Calculated properties

Ti4Fe2As3 [Amm2]; r2SCAN; compression modulus 149 GPa
La2Ru2Ge2C [C2/m]; r2SCAN; compression modulus 98 GPa
Ba$_{2}$Mg$_{3}$In [R$\bar{3}$m]; r2SCAN; compression modulus 26 GPa
Nd$_{2}$Si$_{2}$O$_{7}$ [P2$_{1}$/c]; r2SCAN; compression modulus 111 GPa